Calculated properties

[GGA-PBEsol] Ta2CSb [#194]: electronic density of states near the Fermi level (within about 0.2 eV) = 0.512 states/eV per atom, modulus of rigidity (Hill average) = 87.47 GPa, E_Hill = 228.2 GPa, C11 = 277.5 GPa, C12 = 108.1 GPa, C13 = 175.1 GPa
[HISS+SOC] WRuN2 [#156] (remark: doubtful: it relaxed to a cell whose proportions differ from the given one's by over 8%): electronic density of states near the Fermi level (within about 0.2 eV) = 0.237 states/eV per atom, avg. Fermi velocity v_F = 5.020 10⁵ m/s
[LDA+SOC] CrCu2Pd [#123]: electronic density of states near the Fermi level (within about 0.2 eV) = 0.679 states/eV per atom, highest spin moment of any atom = 3.231 μB, maximum magnitude of the site-projected orbital moment = 0.009 μB
[r²SCAN] CrB-type NbB, [001]–[010] shear strain: +1.5%: electronic density of states near the Fermi level (within about 0.2 eV) = 0.227 states/eV per atom, avg. Fermi velocity v_F = 6.184 10⁵ m/s, E_strained − E_unstrained = 1.614 meV/atom, stress in shear = 3.001 GPa
[OFR2] Hf4AsSnN2 [#187], using the Hf4AuSnN2 cell parameters: electronic density of states near the Fermi level (within about 0.2 eV) = 0.389 states/eV per atom
[optB88-vdW] Lu2Mg [#194]: electronic density of states near the Fermi level (within about 0.2 eV) = 1.195 states/eV per atom
[HSEsol] ReIr5 [#65], (001) biaxial strain, ε = +3%: electronic density of states near the Fermi level (within about 0.2 eV) = 0.587 states/eV per atom, E_strained − E_unstrained = 55.03 meV/atom, average in-plane normal stress (+ tensile, − compressive) = 19.84 GPa
[optPBE-vdW] Ir2NiAu2 [#166]: electronic density of states near the Fermi level (within about 0.2 eV) = 1.094 states/eV per atom, spin polarization near E_F = -11.97 %, highest spin moment of any atom = 0.176 μB
[optB86b-vdW] TaAuAl [#129]: electronic density of states near the Fermi level (within about 0.2 eV) = 0.493 states/eV per atom
[r²SCAN+SOC] ScRh3B2 [#191], [0001]–[1-100] shear strain: +4.5%: electronic density of states near the Fermi level (within about 0.2 eV) = 0.392 states/eV per atom, E_strained − E_unstrained = 8.955 meV/atom, stress in shear = 5.060 GPa
[DFT-LDA] YNi3Cu2 [P6/mmm]: electronic density of states near the Fermi level (within about 0.2 eV) = 0.677 states/eV per atom
[GGA-PBEsol] Ru2PtGa4 [I4/mmm]: electronic density of states near the Fermi level (within about 0.2 eV) = 0.446 states/eV per atom, modulus of rigidity (Hill average) = 70.55 GPa, E_Hill = 187.1 GPa, C11 = 237.7 GPa, C12 = 152.5 GPa, C13 = 141.1 GPa
[GGA-PBEsol] Ta2Pd [#129]: electronic density of states near the Fermi level (within about 0.2 eV) = 0.796 states/eV per atom, modulus of rigidity (Hill average) = 75.77 GPa, E_Hill = 203.6 GPa, C11 = 283.7 GPa, C12 = 195.9 GPa, C13 = 175.1 GPa
[HSE] Mn2CoGe [#216], (001) plane strained biaxially by -3%, remaining dimensions unchanged (remark: doubtful: the run may have ended in a false, metastable or unconverged electronic or spin state): electronic density of states near the Fermi level (within about 0.2 eV) = 0.130 states/eV per atom, spin polarization near E_F = 99.48 %, highest spin moment of any atom = 3.941 μB, E_strained − E_unstrained = 24.62 meV/atom, average in-plane normal stress (+ tensile, − compressive) = -10.51 GPa
[r²SCAN+SOC] Sc2In2S [#166], uniaxial strain ∥ [11-20]: -1.5%: electronic density of states near the Fermi level (within about 0.2 eV) = 0.611 states/eV per atom, E_strained − E_unstrained = 1.318 meV/atom, σ (uniaxial, tension positive) = -1.227 GPa
[HSE06+D3(BJ)] TiMoSSe3 [P3m1], +1.6% biaxial strain in the (0001) plane, other dimensions held: electronic density of states near the Fermi level (within about 0.2 eV) = 0.174 states/eV per atom, E_strained − E_unstrained = 7.100 meV/atom, average in-plane normal stress (+ tensile, − compressive) = 3.598 GPa
[PBEsol+SOC] ZrTiAs [#139], at 10 GPa: electronic density of states near the Fermi level (within about 0.2 eV) = 0.525 states/eV per atom
[r²SCAN] Zr3Te [#223]: electronic density of states near the Fermi level (within about 0.2 eV) = 1.199 states/eV per atom, modulus of rigidity (Hill average) = 27.89 GPa, E_Hill = 76.83 GPa, C11 = 190.5 GPa, C12 = 61.09 GPa, C44 = 14.60 GPa
[SCAN+rVV10] NbNiPd [#107]: electronic density of states near the Fermi level (within about 0.2 eV) = 0.490 states/eV per atom, avg. Fermi velocity v_F = 4.064 10⁵ m/s
[BEEF-vdW] ordered AlP0.5Sb0.5 [#12], using the Ga2PSb cell parameters: electronic density of states near the Fermi level (within about 0.2 eV) = 0.408 states/eV per atom, avg. Fermi velocity v_F = 8.316 10⁵ m/s
[r²SCAN] LaOsH6 [#166], using the ThOsH6 cell parameters: electronic density of states near the Fermi level (within about 0.2 eV) = 0.193 states/eV per atom, spin polarization near E_F = -90.27 %
[r²SCAN] Sc2ZrAgCu2Al3 [#38]: electronic density of states near the Fermi level (within about 0.2 eV) = 0.614 states/eV per atom
[rVV10] TiSeTe [#12]: electronic density of states near the Fermi level (within about 0.2 eV) = 0.375 states/eV per atom
[AM05] HfFeIrIn [#216], (110) biaxial strain, ε = -1.2%: electronic density of states near the Fermi level (within about 0.2 eV) = 0.265 states/eV per atom, avg. Fermi velocity v_F = 2.421 10⁵ m/s
[r²SCAN] BaVN2 [#129]: electronic density of states near the Fermi level (within about 0.2 eV) = 0.693 states/eV per atom
[optB86b-vdW] AgCuAl2 [#8]: electronic density of states near the Fermi level (within about 0.2 eV) = 0.327 states/eV per atom, avg. Fermi velocity v_F = 9.346 10⁵ m/s
[r²SCAN] MgTaAu2 [Pmmm], on the lattice of MgTaIr2: electronic density of states near the Fermi level (within about 0.2 eV) = 0.594 states/eV per atom, avg. Fermi velocity v_F = 5.078 10⁵ m/s
[GGA-PBEsol] Sc2RuNi [#123]: electronic density of states near the Fermi level (within about 0.2 eV) = 0.413 states/eV per atom, modulus of rigidity (Hill average) = 63.63 GPa, E_Hill = 165.1 GPa, C11 = 247.0 GPa, C12 = 88.09 GPa, C13 = 81.07 GPa
[DFT-LDA] Ti3Co [#194], using the Ti3Ga cell parameters: electronic density of states near the Fermi level (within about 0.2 eV) = 1.832 states/eV per atom
[HISS] NiSn2 [#225] (remark: doubtful): electronic density of states near the Fermi level (within about 0.2 eV) = 0.280 states/eV per atom, avg. Fermi velocity v_F = 11.34 10⁵ m/s
[LDA (VWN)] MgZr2Al [P4/mmm]: electronic density of states near the Fermi level (within about 0.2 eV) = 0.700 states/eV per atom, avg. Fermi velocity v_F = 3.473 10⁵ m/s
[GGA-PBEsol] Ti4CN3 [#164]: electronic density of states near the Fermi level (within about 0.2 eV) = 0.341 states/eV per atom, modulus of rigidity (Hill average) = 161.5 GPa, E_Hill = 407.1 GPa, C11 = 553.9 GPa, C12 = 164.2 GPa, C13 = 120.1 GPa